DFT results

Q: What does DFT-HSE06 give for the ruthenium interstitial in corundum (Al2O3) (spin magnetic moments of 2 and 1 μB in charge states 0 and -1, respectively) (remark: the spin is unsure; a lower electronic state was found; one charge is never the lowest (negative U); such energies were too low in their lab check)?
A: The vertical photoionization energy for electron emission from charge state -1 is 3.83 eV and the classical (Franck-Condon) emission energy for radiative hole capture at charge -1 is 4.28 eV.

Q: What does DD-r2SCAN give for substitutional ruthenium in diamond-cubic Ge (Fd-3m) (spin magnetic moments of 0 and 1 μB in charge states 0 and -1, respectively) (remark: one charge would lose its carrier to a band; such values missed their lab check)?
A: The vertical photoionization energy for electron emission from charge state -1 is 0.07 eV and the classical (Franck-Condon) emission energy for radiative hole capture at charge -1 is 0.63 eV.

Task: estimate the DFT-HSE06 result for a tin dopant on a silicon site in β-Si3N4 (spin magnetic moments of 1 and 0 μB in charge states -1 and -2, respectively) (remark: one charge is never the lowest (negative U); it has rearranged away from the named sites; such energies were too low in their lab check).
Answer: vertical photoionization energy for electron emission from charge state -2 3.71 eV and classical (Franck-Condon) emission energy for radiative hole capture at charge -2 2.06 eV

Q: What does DFT-r2SCAN give for a chromium dopant on a gallium site in alpha-GaN (spin magnetic moments of 2 and 3 μB in charge states +1 and 0, respectively) (remark: such energies were too low in their lab check)?
A: The vertical photoionization energy for electron emission from charge state 0 is 1.22 eV and the classical (Franck-Condon) emission energy for radiative hole capture at charge 0 is 1.15 eV.

Task: estimate the DD-r2SCAN result for interstitial H next to interstitial H in monoclinic HfO2 (P21/c) (net spin 1 μB at charge +1 and 0 μB at charge 0, in a metastable form at charge 0) (remark: one charge is never the lowest (negative U); a lower electronic state was found; such values missed their lab check).
Answer: vertical photoionization energy for electron emission from charge state 0 1.39 eV

Q: What does DD-r2SCAN give for the iron interstitial in α-quartz SiO2 (P3221) (spin magnetic moments of 3 and 2 μB in charge states -1 and -2, respectively, metastable in charge state -2) (remark: such values missed their lab check)?
A: The vertical photoionization energy for electron emission from charge state -2 is 2.60 eV and the classical (Franck-Condon) emission energy for radiative hole capture at charge -2 is 7.98 eV.

Q: What does DFT-r2SCAN give for a vacancy of O next to a vacancy of O in β-Ga2O3 (C2/m) (on the O site with 3 Ga neighbours at a mean 1.91 Å and the O site with 3 Ga neighbours at a mean 1.87 Å, net spin 1 μB at charge +3 and 0 μB at charge +2, in a metastable form at charge +3) (remark: one charge is never the lowest (negative U); the pair isn't bound at some charges; one charge would lose its carrier to a band; the host also self-traps holes; such energies were too low in their lab check)?
A: The vertical hole photoionization energy of the defect in charge state +3 is 1.38 eV.

Q: What does DFT-HSE06 give for Si on Zr's site in monoclinic ZrO2 (P21/c) (net spin 1 μB at charge -1 and 0 μB at charge -2) (remark: such energies were too low in their lab check)?
A: The vertical photoionization energy for electron emission from charge state -2 is 1.62 eV.

Q: What does DFT-r2SCAN give for Zn on La's site in hexagonal La2O3 (P-3m1) (net spin 1 μB at charge 0 and 0 μB at charge -1) (remark: the same atoms are lower as another defect; the host also self-traps holes; such energies were too low in their lab check)?
A: The vertical hole photoionization energy of the defect in charge state 0 is 0.93 eV.

Task: estimate the DFT-r2SCAN result for a vanadium dopant on a gallium site in InGaZnO4 (P2/m) (no cation disorder, net spin moment per supercell 1 μB in charge state +1 and 2 μB in charge state 0) (remark: one charge would lose its carrier to a band; such energies were too low in their lab check).
Answer: vertical photoionization energy for electron emission from charge state 0 0.90 eV and classical (Franck-Condon) emission energy for radiative hole capture at charge 0 0.89 eV

Q: What does HISS give for a pair made of substitutional antimony and the chlorine interstitial in c-Si (spin magnetic moments of 0 and 1 μB in charge states +2 and +1, respectively) (remark: one charge is never the lowest (negative U); the pair isn't bound at some charges; such values missed their lab check)?
A: The vertical photoionization energy for electron emission from charge state +1 is 0.86 eV and the classical (Franck-Condon) emission energy for radiative hole capture at charge +1 is 0.56 eV.

Task: estimate the DFT-HSE06 result for Ge on Al's site in wurtzite AlN (P63mc) (net spin 1 μB at charge 0 and 0 μB at charge -1) (remark: one charge is never the lowest (negative U); such energies were too low in their lab check).
Answer: vertical photoionization energy for electron emission from charge state -1 2.70 eV and classical (Franck-Condon) emission energy for radiative hole capture at charge -1 2.89 eV

Q: What does HISS give for a tungsten dopant on a hafnium site in HfZrO4 (Pc) (spin magnetic moments of 1 and 0 μB in charge states -5 and -6, respectively) (remark: one charge is never the lowest (negative U); the same atoms are lower as another defect; a lower electronic state was found; an unsure charge correction; such values missed their lab check)?
A: The vertical photoionization energy for electron emission from charge state -6 is 1.27 eV.

Q: What does DFT-r2SCAN give for a vacancy of O in HfSiO4 (I41/amd) (net spin 0 μB at charge -2 and 1 μB at charge -3) (remark: the spin is unsure; a lower electronic state was found; such energies were too low in their lab check)?
A: The vertical photoionization energy for electron emission from charge state -3 is 1.12 eV and the classical (Franck-Condon) emission energy for radiative hole capture at charge -3 is 4.87 eV.

Q: What does DD-r2SCAN give for an oxygen vacancy defect in Si2N2O (Cmc21) (spin magnetic moments of 1 and 0 μB in charge states -1 and -2, respectively) (remark: a lower electronic state was found; such values missed their lab check)?
A: The vertical photoionization energy for electron emission from charge state -2 is 2.49 eV and the classical (Franck-Condon) emission energy for radiative hole capture at charge -2 is 5.56 eV.

Q: What does HISS give for a pair made of a boron dopant on a silicon site and a germanium vacancy defect in zinc-blende SiGe (ordered compound, not a random alloy, M_tot(q = -1) = 0 μB, M_tot(q = -2) = 1 μB) (remark: the same atoms are lower as another defect; the spin is unsure; a lower electronic state was found; the pair isn't bound at some charges; such values missed their lab check)?
A: The vertical photoionization energy for electron emission from charge state -2 is 0.44 eV and the classical (Franck-Condon) emission energy for radiative hole capture at charge -2 is 0.91 eV.